Within r2SCAN+rVV10, the reaction Si-H* + MoO2Cl2 → Si-MoO2Cl* + HCl (ligand exchange on a hydrogen-ended surface) on Si(110) surface with every top-layer Si atom singly H-terminated (1.25 nm² cell) is found to have a zero-point energy correction to the activation energy from the adsorbed state of -0.08 eV, a ZPE(TS) − ZPE(separated reactants) of -0.06 eV, a change in zero-point energy on adsorption, before reaction of 0.01 eV and a ΔZPE of reaction (separated reactants → separated products) of -0.05 eV.